When RbCrVCl6 [P-31m] is calculated with r2SCAN, the mean atomic volume is 28.3 Å3/atom.
When SrTiH4 [R-3m] (at 6 GPa) is calculated with WC, the mean atomic volume is 9.6 Å3/atom.
We ran PBEsol on BeMg2SSe2 [Imm2] and found that its static relative permittivity is 8.1.
When C2H12B2N2 [P21/c] (at 2 GPa) is calculated with r2SCAN+rVV10, the computed smallest valence-to-conduction band gap at the same k-point is 6.897 eV.